## melt-quenched amorphous Al0.4286O0.4286N0.1429, interstitial H atom, average over sites, Fermi level at the valence band maximum, referenced to the H2 molecule
HSE results
remark: this method failed its lab check in oxides; a learned potential made the glass
defect formation energy E_f in the +1 charge state: -2.43 eV
defect formation energy E_f in the -1 charge state: 3.95 eV

## melt-quenched amorphous O0.5714In0.1429Ga0.1429Zn0.1429, C-for-Ga substitution, mean over sites, Fermi level at the valence band's top, against graphite and α-Ga
r²SCAN results
remark: the same calculation in HSE06 failed its lab check; a learned potential made the glass
defect formation energy E_f in the +1 charge state: 0.91 eV
defect formation energy E_f in the -1 charge state: 5.76 eV

## melt-quenched amorphous O0.6In0.4, Zr-for-In substitution, mean over sites, Fermi level at the valence band's top, against ω-Zr and tetragonal In
r²SCAN results
remark: the same calculation in HSE06 failed its lab check; a learned potential made the glass
defect formation energy E_f in the +1 charge state: -6.97 eV

## melt-quenched amorphous O0.6La0.4, H-for-O substitution, site mean, εF = ε_VBM, chemical potentials taken from the total energies of the H2 and O2 molecules
HSE results
remark: this method failed its lab check; a learned potential made the glass; the carrier often lies away from the defect
defect formation energy E_f in the -1 charge state: 9.15 eV